Calculated properties

| compound | symmetry | system | functional | remark | result |
|---|---|---|---|---|---|
| MnCrFe<sub>4</sub>Pt<sub>2</sub>Pd<sub>4</sub> | P-1 | - | DFT-PBEsol | - | density of states within about 0.4 eV of the Fermi energy 0.988 states/eV per atom; spin polarization near E<sub>F</sub> -5.44 %; maximum atom-resolved spin moment 3.571 μB; mixing energy relative to MnFe<sub>2</sub>PtPd<sub>2</sub> and CrFe<sub>2</sub>PtPd<sub>2</sub> in the C2/m structure 1.623 meV/atom |
| TiRhPtZn(100) slab | I-4m2 | 6.0 Å thick film | AM05 | - | density of states within about 0.2 eV of the Fermi energy 0.867 states/eV per atom |
| HfZr<sub>2</sub>Fe<sub>6</sub>Al<sub>3</sub> | Immm | - | DFT-PBEsol | - | ρ 8.088 g/cm3; average nearest-neighbor distance 2.580 Å; a-axis lattice constant 4.221 Å; unit-cell parameter b 5.970 Å; unit-cell parameter c 12.66 Å; mean nearest-neighbour (NN) distance of hafnium for a coordination number of 8 2.583 Å |
| Zr<sub>8</sub>Au | I4/mmm | - | DFT-HSE06 | doubtful: it includes the strain energy of another functional's geometry | E<sub>f</sub> -0.04 eV/atom |
| ScPt<sub>2</sub>Si<sub>2</sub> | P4/nmm | Ti<sub>Sc</sub>, site fraction 1/8 | DFT-PBEsol | - | substitution energy E<sub>sub</sub> 1.12 eV |
| Hf2SnSSe5 | Cm | sheet, 1 layer | SevenNet-0+D3(BJ) (machine-learned potential) | - | E<sub>f</sub> -1.00 eV/atom |
| V9Se8 | P1 | S substituting for Se (site 2 of 8), 1 in 16 | PET-MAD-S 1.6 (machine-learned potential) | - | substitution energy E<sub>sub</sub> -0.38 eV |
| CuBi | Pmma | freestanding sheet, 1L nanosheet | rVV10 | - | cleaving energy 0.54 J m-2 |
| Nb<sub>3</sub>AsTe<sub>3</sub> | P6<sub>3</sub>/m | Se<sub>Te</sub>, site fraction 1/18 | DFT-PBEsol | - | substitution energy E<sub>sub</sub> -0.65 eV |
| Ga<sub>7</sub>As<sub>2</sub>Sb<sub>5</sub> | I-4m2 | Te<sub>Sb</sub> (site 3 of 3), site fraction 1/10 | DFT-PBEsol | - | substitution energy E<sub>sub</sub> 0.26 eV |
| ScSb<sub>5</sub>Se<sub>6</sub>Te<sub>3</sub> | Cm | freestanding sheet, 1L nanosheet | HSE06+D3 | - | average nearest-neighbor distance 2.808 Å; vertical distance between the top and bottom atoms 6.985 Å; a-axis lattice constant 4.044 Å; unit-cell parameter b 21.14 Å |
| CuAlTe2 | I-42d | Ta substituting for Al, 1 in 8 | DFT-r2SCAN | - | a-axis lattice constant 6.053 Å; unit-cell parameter c 12.05 Å; mean dopant–neighbour distance over the 4 closest atoms 2.714 Å; relative change in volume per atom 0.753 % |
| Mo6Co | I4/mmm | - | DFT-r2SCAN | - | a-axis lattice constant 3.144 Å; unit-cell parameter c 21.37 Å; ρ 9.978 g/cm3; average nearest-neighbor distance 2.681 Å; mean nearest-neighbour (NN) distance of molybdenum for a coordination number of 8 2.705 Å |
| SrAu<sub>2</sub>Sn<sub>2</sub>(100) slab | P2<sub>1</sub>/m | 9.5 Å thick film | MS1 | - | work function 3.88 eV |
| Pt<sub>4</sub>Ni<sub>2</sub>GeSi<sub>2</sub> | Pm | Sb<sub>Si</sub> (site 2 of 2), site fraction 1/8 | DFT-PBEsol | - | substitution energy E<sub>sub</sub> 2.04 eV |
| NbMnNiAl | F-43m | - | DFT-r2SCAN | - | a-axis lattice constant 5.951 Å; ρ 7.359 g/cm3; average nearest-neighbor distance 2.577 Å; mean nearest-neighbour (NN) distance of aluminum for a coordination number of 8 2.577 Å |
| Sc3Sn | Pm-3m | (111) surface, 10.3 Å film | DFT-PBEsol | - | density of states within about 0.2 eV of the Fermi energy 1.881 states/eV per atom |
| HfTi2Zn3 | P4/mmm | - | DFT-r2SCAN | - | E<sub>f</sub> -0.23 eV/atom |
| Ni<sub>5</sub>Ga<sub>4</sub>Al(110) slab | P4/mmm | 6.1 Å thick film | DFT (LDA) | - | work function 4.90 eV |
| Sn<sub>2</sub>PtSe<sub>6</sub> | P-31m | freestanding sheet, 1L nanosheet | r2SCAN+rVV10+SOC | - | CBM depth below vacuum 4.63 eV |
| Heusler FeCo<sub>2</sub>Ga | - | W<sub>Ga</sub>, site fraction 1/8 | DFT-r2SCAN | - | substitution energy E<sub>sub</sub> 0.94 eV |
| Si<sub>11</sub>C | P3m1 | B<sub>C</sub>, site fraction 1/4 | DFT-PBEsol | - | density of states within about 0.4 eV of the Fermi energy 0.088 states/eV per atom |
| scheelite-type SrWO<sub>4</sub> | - | Lu<sub>Sr</sub>, 10% Lu doping | DFT-HSE06 | - | calculated widest DOS gap near the Fermi level E<sub>F</sub> 5.571 eV; calculated electronic gap between occupied and empty levels 0.069 eV; net spin magnetization integrated over the cell 1 μB |
| chalcopyrite ZnSiAs2 | I-42d | In substituting for Zn, 1 in 8 | DFT-r2SCAN | - | a-axis lattice constant 5.648 Å; unit-cell parameter c 10.96 Å; mean dopant–neighbour distance over the 4 closest atoms 2.619 Å; relative change in volume per atom 1.814 % |
| Pb<sub>2</sub>HgS<sub>3</sub>(100) slab | C2/m | 6.0 Å thick film | DFT-PBEsol | - | ionization energy 4.38 eV |
| Y<sub>5</sub>Ni<sub>2</sub>Te | Fmmm | neutral O<sub>i</sub>, 32-site supercell | DFT-r2SCAN | - | density of states within about 0.4 eV of the Fermi energy 0.831 states/eV per atom |
| Au<sub>6</sub>AgSn<sub>5</sub> | Pm | neutral V<sub>Sn</sub> (site 1 of 5), 24-site supercell | DFT-r2SCAN | - | mean outward relaxation of the nearest neighbours around the defect 0.009 Å; maximum atomic displacement in the host lattice 0.205 Å |
| V<sub>4</sub>ZnC<sub>2</sub>S | P-6m2 | - | DFT-r2SCAN | - | calculated E<sub>gap</sub> 0.00 eV |
| Sr2AuGe3 | Fmmm | Zn substituting for Ge (site 2 of 2), 1 in 12 | DFT-r2SCAN | - | substitution energy E<sub>sub</sub> 0.39 eV |
| CoCu<sub>4</sub> | R-3m | - | MEAM (force field) | without LO-TO splitting | maximum zone-center phonon frequency (no LO-TO splitting) 226 1/cm |
| AuAg<sub>4</sub>Al(010) slab | Cmmm | 12.5 Å thick film | DFT-HSE06 | doubtful: it includes the strain energy of another functional's geometry | E<sub>surf</sub> 0.96 J m-2 |
| ZrTiGe | Ima2 | - | DFT-r2SCAN | - | volume per atom 18.2 Å³/atom |